First-principles data

When Sn substituting for Sb (next to 1 Ga and 3 In) in In2Ga6As5Sb3 (P3m1) (1 in 9) is calculated with r2SCAN meta-GGA, the calculated energy gap between occupied and unoccupied states is 0.000 eV. When the neutral Sc vacancy (10-fold site) in NiSc₇I₁₂ (R3̄, No. 148) (40-atom cell) is calculated with HSE06 hybrid DFT, the calculated energy gap between occupied and unoccupied states is 0.599 eV, the total spin moment m_s of the cell is 1 Bohr magnetons and the highest spin moment of any atom is 0.700 Bohr magnetons. When Pb incorporated on the Na sublattice in ordered Cs₀.₅Rb₀.₅NaSe (P4mm, No. 99) (1 in 8) is calculated with DD-r2SCANH, the calculated energy gap between occupied and unoccupied states is 1.877 eV, the total spin moment m_s of the cell is 1 Bohr magnetons and the highest spin moment of any atom is 0.288 Bohr magnetons. When Ru incorporated on the Si sublattice in ZnSiO₃ ilmenite (1 in 8) is calculated with HSE06 hybrid DFT, the calculated energy gap between occupied and unoccupied states is 2.358 eV, the total spin moment m_s of the cell is 2 Bohr magnetons and the highest spin moment of any atom is 1.331 Bohr magnetons. When Sn incorporated on the Ga sublattice (4-fold site) in VGa₄O₈ (C2/m, No. 12) (1 in 8) is calculated with r2SCAN50, the calculated energy gap between occupied and unoccupied states is 5.595 eV, the total spin moment m_s of the cell is 3 Bohr magnetons and the highest spin moment of any atom is 1.651 Bohr magnetons. When vanadium incorporated on the Hf sublattice in GeHfO₃ (R3m, No. 160) (1 in 9) is calculated with B3LYP, the calculated energy gap between occupied and unoccupied states is 3.054 eV, the total spin moment m_s of the cell is 1 Bohr magnetons and the highest spin moment of any atom is 0.826 Bohr magnetons. When SbGaTe₃ (P1̄, No. 2) is calculated with DFT-LDA, the calculated energy gap between occupied and unoccupied states is 0.084 eV. When Bi₂MnGeS₆ (R3, No. 146) is calculated with DFT (PBEsol) (remark: not the ground state), the calculated energy gap between occupied and unoccupied states is 0.000 eV. We ran HSE06 hybrid DFT on Ir incorporated on the Mo sublattice in rocksaline MoMgN₂ (1 in 8) and found that its calculated energy gap between occupied and unoccupied states is 0.000 eV. When Rh incorporated on the Ru sublattice in RuNaF₆ (R3̄, No. 148) (1 in 4) is calculated with HSE06 hybrid DFT, the calculated energy gap between occupied and unoccupied states is 2.169 eV, the total spin moment m_s of the cell is 11 Bohr magnetons and the highest spin moment of any atom is 2.284 Bohr magnetons. We ran WC on In₇P₂As₂Sb₃ (P1, No. 1) and found that its calculated energy gap between occupied and unoccupied states is 0.000 eV. We ran r2SCANh on Sc substituting for Pb in pyrite-type PbO2 (Pa-3) (1 in 8) and found that its calculated energy gap between occupied and unoccupied states is 0.000 eV, its total spin moment m_s of the cell is 1 Bohr magnetons and its highest spin moment of any atom is 0.140 Bohr magnetons.